Computed values

Q: What does r²SCAN give for the (100) surface of ScZrTaO6 (P42nm) (9.6 Å film)?
A: The EA is 3.9 eV.

Q: What does r2SCAN+rVV10 give for a neutral V_Se center (site 1 of 4) in GeNb₄Se₈ (P1̄) (26-atom cell)?
A: The mean radial displacement of the defect's first coordination shell (positive outward) is 0.237 angstrom and the displacement d_max of the most displaced host atom is 0.389 angstrom.

Q: What does r²SCAN give for a neutral v_V center in BiO₅SrV (P1̄) (32-atom cell)?
A: The total spin moment ms of the cell is 1 Bohr magnetons and the highest spin magnetic moment among all atomic sites is 0.322 Bohr magnetons.

Q: What does r²SCAN give for a (001)-oriented MnSi₂ surface (I4/mmm) (7.3 Å film) (remark: doubtful)?
A: The work function Φ is 4.6 eV.

Task: estimate the HSE06 result for a (100)-oriented BeCN₂ surface (I4̄m2) (8.9 Å film).
Answer: EA 1.5 eV

Task: estimate the r²SCAN result for CuSc₆Te₂ (P6̄2m).
Answer: unit-cell edge length a 7.769 angstrom and lattice constant c 3.776 angstrom

Q: What does LDA give for a (112̄0)-oriented CdPb₂STe₂ surface (P3̄m1) (10.8 Å film)?
A: The EA is 4.1 eV.

Task: estimate the r²SCAN result for a Ta_Sn center in CaO₃Sn (Pnma) (1 in 8).
Answer: unit-cell edge length a 5.713 angstrom, b 7.927 angstrom, lattice constant c 5.530 angstrom, mean dopant–neighbour distance over the 6 closest atoms 1.995 angstrom and relative variation of the volume per atom 1.233 %

Q: What does rev-vdW-DF2 give for a (112̄0)-oriented Ge₃SeSn₂Te₄ surface (R3m) (8.5 Å film)?
A: The ionization energy is 4.9 eV.

Q: What does TASK give for a (101̄1)-oriented hcp Ni surface (P6₃/mmc) (3.7 Å film)?
A: The work function Φ is 4.5 eV.
In the lab, Ni (phase not stated) shows a work function of 5.22 eV (one particular crystal face).

Q: What does r2SCAN+D3(BJ) give for ScZn2 (P-62m)?
A: The electronic density of states near the Fermi level (within about 0.4 eV) is 0.470 states/eV per atom.

Q: What does rev-vdW-DF2 give for a neutral Sᵢ center in Pb₄S₅Sn (C2/m) (30-atom cell, from the pure elements) (remark: doubtful: it includes the strain energy of another functional's geometry)?
A: The formation enthalpy is 1.9 eV.

Q: What does HSE06 give for In substituting for Ga in AgCd2GaTe4 (I-42m) (1 in 4)?
A: The calculated width of the largest electronic gap close to EF is 1.307 eV and the calculated energy gap between occupied and unoccupied states is 1.307 eV.

Task: estimate the PET-MAD-S 1.6 (machine-learned potential) result for Ca4Mg2Pd5AuAs8 (Amm2) (close pair).
Answer: defect–defect interaction energy (negative if attractive) 0.021 eV

Task: estimate the HSE06 result for Ti substituting for Ta in TaB (Cmcm) (1 in 14).
Answer: electronic density of states near the Fermi level (within about 0.4 eV) 0.158 states/eV per atom

Task: estimate the PBEsol result for Ba3Hf3As5P (Cm).
Answer: calculated electronic band gap 0.0 eV